DFT results

- MnP-type platinum silicide, point defect Pd$_{Si}$, site fraction 1/16: PBEsol D(E) averaged from about 0.4 eV below to about 0.4 eV above E$_F$ 0.220 states/eV per atom
- tetragonal Ti$_3$Fe$_2$Al (P4/mmm, tetragonal): PET-OMat-S (machine-learned potential) Hill shear modulus 47.87 GPa, isotropic Young's modulus in the Voigt–Reuss–Hill (VRH) scheme 128.8 GPa, elastic stiffness constant C$_{11}$ 221.9 GPa, elastic stiffness constant C$_{12}$ 71.22 GPa, elastic stiffness constant C$_{13}$ 128.4 GPa, elastic stiffness constant C$_{33}$ 150.8 GPa
- triiron aluminide (Fe$_3$Al), film with its surfaces parallel to the (10$\bar{1}$0) planes, ~9 Å slab cut parallel to {10-10} of the hexagonal parent structure, with Mn occupying the outermost Fe sites: PBEsol work function φ 4.70 eV
- orthorhombic K$_2$NaI$_3$ (Immm, orthorhombic), (100) surface, film 4.8 angstroms in thickness: HSE06 VBM depth below vacuum 6.52 eV
- rhombohedral Sn$_2$Si$_5$C$_6$Ge (R3m, rhombohedral), point defect N$_{C}$ (site 4 of 6), site fraction 1/18: r2SCAN ΔE$_{sub}$ 0.45 eV
- cubic Mn$_2$CoSb (F$\bar{4}$3m, cubic), (110) surface, film 6.3 angstroms in thickness: r2SCAN total magnetic moment per atom 2.20 μB per atom
- hexagonal Ru$_2$IrCo (P$\bar{6}$m2, hexagonal), (11$\bar{2}$0) surface, film 5.3 angstroms in thickness: r2SCAN work function φ 4.56 eV
- monoclinic B$_3$PAsSb (Cm, monoclinic), (010) surface, film 3.4 angstroms in thickness: HSE06 VBM depth below vacuum 5.87 eV
- tetragonal MgNb$_2$Rh$_3$ (P4/mmm, tetragonal): vdW-DF3-opt2 calculated bandgap 0.00 eV
- monoclinic BaAs$_2$ (Pc, monoclinic), point defect P$_{As}$ (site 4 of 6), site fraction 1/24: r2SCAN unit-cell parameter a 6.626 Å, lattice parameter b 12.71 Å, c-axis lattice parameter 8.138 Å, ⟨d⟩ from the doped site to its 2 NNs 2.344 Å, relative change in volume per atom -0.327 %
- tetragonal SnTe$_3$ (P4/nmm, tetragonal), (001) surface, film 12.9 angstroms in thickness: HSE06 work function φ 5.10 eV
- orthorhombic La$_4$Ga$_3$Sn (Pmm2, orthorhombic), point defect Zn$_{Ga}$ (site 1 of 3), site fraction 1/12: r2SCAN ΔE$_{sub}$ 0.93 eV
- Mo3Se4 (R-3), W substituting for Mo, 1 in 12: r2SCAN+rVV10 ΔE$_{sub}$ 0.45 eV
- tetragonal BaPt$_4$B$_4$ (I4/m, tetragonal), point defect C$_{B}$, site fraction 1/12: r2SCAN D(E) averaged from about 0.4 eV below to about 0.4 eV above E$_F$ 0.235 states/eV per atom
- RuPd7Pt (Imm2): PBEsol (remark: doubtful) total magnetic moment per atom 0.35 μB per atom
- tetragonal IrGaAl$_4$ (I4$_1$/amd, tetragonal): PET-OMAD-S (machine-learned potential) (remark: without LO-TO splitting) highest optical phonon frequency at Γ 362 1/cm